DFT results

| formula | space group | case | method | remark | result |
|---|---|---|---|---|---|
| F_O defect in amorphous In₂O₃ | - | at an O site originally bonded to In at 2.07 Å, In at 2.08 Å, In at 2.14 Å | HSE | a learned potential made the glass; not checked against measurements; one site in one model | reaction energy for filling the oxygen vacancy with ½F₂ (charge state 0 → +1, Fermi level at the CBM, negative if favorable) -5.08 eV; reaction energy for filling the oxygen vacancy with ½F₂ (charge state +2 → +1, Fermi level at the CBM, negative if favorable) -4.00 eV |
| reaction NH* + O* → OH* + N* on Mo/N-terminated β-Mo2N(001) | - | - | RPBE//rev-vdW-DF2 | not checked against measurements | reaction energy E_rxn, non-interacting separate adsorbates 0.23 eV |
| cyclo-CCCH₂CHCHCHCH₂CH adsorbed on Rh(111) | - | - | optB88-vdW//rev-vdW-DF2 | the same calculation in rev-vdW-DF2 missed its lab check | E_form using CH₄ gas and H₂ gas as references 7.19 eV |
| clean (111) surface of iridium | - | HfCl4 adsorbed, 1.02 nm² cell | transition-state theory on rev-vdW-DF2//r²SCAN+rVV10 | this method missed its lab check on desorption | Arrhenius activation energy for molecular desorption (250 °C) 1.63 eV; 150 °C rate constant for desorption as the intact molecule, as log10(k/s⁻¹) -1.9; 250 °C rate constant for desorption as the intact molecule, as log10(k/s⁻¹) 1.8; 350 °C rate constant for desorption as the intact molecule, as log10(k/s⁻¹) 4.3; 450 °C rate constant for desorption as the intact molecule, as log10(k/s⁻¹) 6.1 |
| conversion of adsorbed RuCl₄ and adsorbed AlH₂ into adsorbed AlH₂Cl and adsorbed RuCl₃ on Al-terminated RuAl(100) | - | - | optB88-vdW//rev-vdW-DF2 | this method puts whole depositions too far uphill; a bond is so stretched that an adsorbate may be little more than its pieces | reaction energy E_rxn, non-interacting separate adsorbates -0.46 eV |
| O₂ interstitial in amorphous In-Ga oxide with a cation ratio of In:Ga = 1:1 | - | at a site beside a void where it rests at charge 0 as a triplet O2 molecule, with O bonded to no metal, and O bonded to no metal, Fermi level at the conduction band minimum, against O2 gas | HISS | a learned potential made the glass; not checked against measurements, and a related check on crystals missed; without dispersion; one site in one model; includes a lasting rearrangement of the glass | formation energy at charge -2 -1.61 eV |
| Si-O bond-breaking step in wet etching of low-k OSG (modeled by the Si(CH₃)₂(OH)-OSi(OH)₃ cluster) by HF plus H₃O⁺ in water | - | 3 further explicit waters, etchant at 1 mol/L, its parts already together, direct path with no adduct | ωB97M-V/C-PCM//B3LYP-D4 | this method missed its lab check; a lower path may exist | effective activation Gibbs energy at 25 °C (maximum rise above the lowest preceding minimum, reactants included) 85.2 kJ/mol; log10 of the Eyring rate constant per bond (s⁻¹) at 25 °C and 1 M preassociated etchant -2.1 |
| amorphous Si₃N₄ film surface with NH₂ and NH site densities of 4.3 and 4.3 nm⁻², respectively | - | reaction CH3O3S* + H2O → MeSO3H + OH* at a full inhibitor layer of methanesulfonic acid (bound by MeSO3H + NH2* → CH3SO3* + NH3; 3.4 per nm²), 1.16 nm² cell, gas at 10 Pa | transition-state theory on HSE06-D3(BJ)//r²SCAN+rVV10 | r2SCAN+rVV10 missed its lab check on layers' densities and losses; its edge-sharing tetrahedra may be unusually reactive; one patch of a glass that a learned potential made; the slab has a lower form | kB T² d ln k/dT for the reaction from the adsorbed state at 250 °C 1.73 eV; log10(k/s⁻¹) from the adsorbed state at 250 °C -5.0; decadic logarithm of the reverse reaction rate constant, k in s⁻¹, at 250 °C -3.6; kB T² d ln k_des/dT for the gaseous product at 250 °C 1.22 eV; log10 of the rate coefficient for desorption of the gaseous product in s⁻¹ at 250 °C 6.4; log10 of the reaction probability per surface collision at 250 °C -16.2 |
| gaseous SnMe(OH)2 | - | name: dihydroxo(methyl)tin | ωB97X-D3(BJ) | - | ZPVE 1.676 eV |
| HfZrO4 | P-1 | Zn on Zr's site, an ordered alloy, with the pure elements as reservoirs | HSE | a hybrid suits this metal reservoir poorly; not checked against measurements | defect formation energy with EF halfway between the VBM and CBM 7.68 eV; defect charge state q (EF at midgap) -2 e; defect formation energy at the valence band maximum (q = 0) 10.37 eV; defect formation energy at the valence band maximum (q = -2) 13.13 eV |
| initially clean monoclinic ZrO₂(1̄11) with 6.8 O per nm² each replaced by 2 F | - | removal of one surface atom as ZrF4(g), 1.33 nm² cell | r²SCAN+rVV10 | not checked against measurements; an upper bound | ΔE_removal at the most favorable site found, with any ligands drawn from the surface 4.00 eV |
| wurtzite CoO(0001) with 5.7 bridging OH per nm² (a model of cobalt's native oxide) | - | reaction O-H* + Mo(NMe2)4 → O-Mo(NMe2)3* + HNMe2 (Mo(NMe2)4 = tetrakis(dimethylamido)molybdenum), 1.40 nm² cell, gas at 10 Pa | transition-state theory on rev-vdW-DF2//r²SCAN+rVV10 | this method missed its lab check on sticking probabilities; a spin crossing wasn't calculated; an electron probably moves on adsorption; includes a rearrangement of the surface; its electronic state is in doubt; this method nearly closes the oxide's gap | log10 of the net rate per site in s⁻¹ at 150 °C, ignoring competing reactions 1.3; log10 of the net rate per site in s⁻¹ at 250 °C, ignoring competing reactions 3.4; log10 of the net rate per site in s⁻¹ at 350 °C, ignoring competing reactions 3.8; log10 of the net rate per site in s⁻¹ at 450 °C, ignoring competing reactions 2.9 |
| LaGeI | P-3m1 | r2SCAN structure | HSE | without dispersion, so weakly bound layers or chains may lie too far apart | average carrier speed at the Fermi level 6.74 ×10⁵ m/s |
| amorphous InZnO_x (In/Zn = 1/2) | - | O atom (bonded to 2 In and 2 Zn; 3.47 Å from the defect) at interstitial H (charge -1; as H on metal; nearest metals In at 1.9 Å, In at 1.9 Å, In at 3.1 Å, Zn at 3.1 Å and Zn at 3.2 Å) | HSE06 on r²SCAN geometries | such values missed their lab check; a learned potential made the glass; usually not the lowest form at this charge | C_Q(¹⁷O) -1.25 MHz |
| H_i in amorphous InGaZnO₄ | - | charge -1, with H bonded to Ga at 1.83 Å, In at 1.88 Å, and 2.54 Å from the nearest O | r²SCAN | a learned potential made the glass; this method's wavenumbers just missed their lab check | wavenumber of the stiffest harmonic H mode 1454 cm^-1; QB(H) -0.48 e |
| PH₃(ads) on clean Mo(110) | - | coverage 0.89 per nm², intact | r²SCAN+rVV10 | at best metastable, as a reacted form is lower in r2SCAN+rVV10 | shortest P(adsorbate)-Mo(surface) bond length 2.86 angstrom; shortest H(adsorbate)-Mo(surface) bond length 2.11 angstrom; largest P-H bond length change upon adsorption 0.086 angstrom |
| gas-phase dissociative electron attachment e⁻ + SiMe3Br → SiMe3 + Br⁻ | - | - | r²SCAN-D4//ωB97X-D3(BJ) | not checked against measurements | Eth (thermochemical, 0 K) 0.92 eV |
| interstitial O in amorphous In-Ga oxide (In:Ga = 1:5) | - | at a site where it rests at charge 0 as a peroxide ion, with O bonded to Ga at 1.91 Å, Ga at 2.07 Å, and O bonded to Ga at 1.98 Å, Ga at 2.29 Å, Fermi level at the conduction band minimum, against ½O2 | HSE | a learned potential made the glass; not checked against measurements, and a related check on crystals missed; one site in one model | formation energy at charge 0 1.23 eV; formation energy at charge -2 -1.03 eV |
| pristine (110) facet of W | - | ordered monolayer of the sulfonic acid C4H10O3S (R-SO3H → RSO3* + ½ H2, R = butyl), 4.72 molecules per nm², 1 per cell | r²SCAN+rVV10 on rev-vdW-DF2 geometries | not checked against measurements | ΔE_rxn per molecule (vs uncoated surface + gas, negative if favourable) -3.00 eV; bare-surface work function Φ0 5.02 eV |
| aqueous cleavage of the In-O bond of In(OH)2(H2O)-OZn(OH)(H2O)2 (a cluster model of an oxide of In, Ga, Zn or Sn, such as IGZO or ITO) by OH⁻ | - | 3 further explicit waters, etchant at 1 mol/L, hydrolysis | LC-ωPBE-D3(BJ)/SMD//B3LYP-D4 | this method missed its lab check; the metal has fewer neighbors than in many solids, so may react far more easily than its film; the metal may hold too few waters; ωB97M-V's barriers on metals are below measured ones; forms with a further bridge, which can be much lower, were left out | effective activation Gibbs energy at 25 °C (maximum rise above the lowest preceding minimum, reactants included) 36.8 kJ/mol; log10 k (Eyring, per bond, k in s⁻¹, 25 °C, 1 M etchant) 6.3 |
| gas-phase reaction GeMe2(OH)2 → GeMe(OH)2 + Me | - | - | a collision-limit estimate on PBE0-D3(BJ) | not checked against measurements | log10 of an upper bound on the high-pressure rate constant in s⁻¹ at 200 °C -17.1; log10 of an upper bound on the high-pressure rate constant in s⁻¹ at 300 °C -10.9; log10 of an upper bound on the high-pressure rate constant in s⁻¹ at 400 °C -6.5 |
| a-InGaZnO (In:Ga:Zn = 2:1:3) | - | O atom (bonded to 2 In and 1 Ga; 2.83 Å from the defect) at an O vacancy holding two H (charge +2; as one H on metal and a hydroxyl; the missing O was bonded to 1 In and 3 Zn; nearest metals Zn at 1.7 Å, Zn at 2.2 Å, Zn at 2.2 Å, In at 2.5 Å and Zn at 3.0 Å) | r²SCAN | such values missed their lab check; a learned potential made the glass | C_Q(¹⁷O) 2.99 MHz; η (EFG) 0.69 |
| methylated amorphous SiO₂ as a model for SiOCH, with 2.8 Si–CH₃ nm⁻² and 1.4 OH nm⁻² | - | bis(acetylacetonato)dicarbonylruthenium adsorbed, 1.45 nm² cell | HSE06-D3(BJ)//r²SCAN+rVV10 | not checked against measurements; one patch of a glass that a learned potential made; the slab may have a lower form | energy change on adsorption of the intact molecule (negative if bound) -1.18 eV |
| the gas-phase reaction TeCl(NEt2) → TeCl + NEt2 | - | - | a collision-limit estimate on PBE0-D3(BJ) | not checked against measurements; spin-orbit coupling is treated only roughly | log10 of an upper bound on the high-pressure rate constant in s⁻¹ at 200 °C -2.0; log10 of an upper bound on the high-pressure rate constant in s⁻¹ at 300 °C 1.6; log10 of an upper bound on the high-pressure rate constant in s⁻¹ at 400 °C 4.1 |
| amorphous InZnO_x (In/Zn = 1/5) | - | O atom (bonded to 1 In and 3 Zn; 3.95 Å from the defect) at interstitial H (charge +1; as a hydroxyl; nearest metals Zn at 2.5 Å, Zn at 2.5 Å, Zn at 2.5 Å, Zn at 2.6 Å and Zn at 2.7 Å) | r²SCAN | such values missed their lab check; a learned potential made the glass; the sign means little, as η is near 1 | C_Q(¹⁷O) -1.61 MHz; η (EFG) 0.94 |
| H interstitial near the amorphous Al₂O₃/amorphous InGaZnO₄ interface | - | 5.2 Å into the amorphous Al2O3 from interface 2, bonded to 1 O at charge +1, bonded to 1 Al at charge -1, Fermi level at the VBM of amorphous InGaZnO4, against H2 molecules | HISS | one site in one model; not checked against measurements | formation energy of the defect with charge q = +1 -3.68 eV; formation energy of the defect with charge q = 0 2.55 eV; formation energy of the defect with charge q = -1 5.00 eV |
| the aqueous cleavage of the Ge-H bond of GeH(GeH3)2-H (a cluster model of germanium) by HF | - | 4 further explicit waters, etchant at 1 mol/L, direct path with no adduct | r²SCAN-D4/SMD//B3LYP-D4 | this method missed its lab check; the change with temperature is unreliable; ωB97M-V's barriers for Ge and SiGe are far above those from measured etch rates | log10 k (Eyring, per bond, k in s⁻¹, 80 °C, 1 M etchant) -7.3 |
| niobium nitride | P6̄m2 | copper diffusion via vacancies, on N's site, paired with a vacancy of N | optB86b-vdW on r²SCAN geometries | not checked against measurements | solute–vacancy binding energy (positive = attractive) 0.63 eV |
| gas-phase negative ion formation via e⁻ + GaBrI → GaI⁻ + Br | - | - | B2GP-PLYP-D3(BJ)//ωB97X-D3(BJ) | not checked against measurements | Eth (thermochemical, 0 K) 1.22 eV |
| Si₂H₆ on clean monoclinic HfO₂(1̄11) | - | coverage 0.76 per nm², reacted: split into SiH3 (on O) and SiH3 (on Hf), 1 Si-Si bond opened | RPBE-D3//r²SCAN+rVV10 | not checked against measurements; other products may be lower | ΔE_ads, reactive, from the gas phase (exothermic < 0) -0.93 eV |
| gas-phase dissociative ionization e⁻ + AsH2(NEtMe) → AsH2⁺ + NEtMe + 2 e⁻ | - | - | B2GP-PLYP-D3(BJ)//ωB97X-D3(BJ) | not checked against measurements | Eth (thermochemical, 0 K) 11.59 eV |
| OH-terminated amorphous Ta₂O₅ (4.7 OH nm⁻²) | - | reaction Ru(tmm)(CO)3 → Ru(tmm)(CO)2* + CO (Ru(tmm)(CO)3 = tricarbonyl(trimethylenemethane)ruthenium) at a full inhibitor layer of trimethoxy(propyl)silane (bound by Si(nPr)(OMe)3 + H* → SiC5H13O2* + CH4O; 1.6 per nm²), 1.27 nm² cell, gas at 10 Pa | transition-state theory on HSE06-D3(BJ)//r²SCAN+rVV10 | not checked against measurements; an unconfirmed saddle; one patch of a glass that a learned potential made; the slab has a lower form; with estimated vibrations | kB T² d ln k/dT for the reaction from the adsorbed state at 250 °C 1.75 eV; log10(k/s⁻¹) from the adsorbed state at 250 °C -4.1; decadic logarithm of the reverse reaction rate constant, k in s⁻¹, at 250 °C 7.1; log10 of the reaction probability per surface collision at 250 °C -15.6 |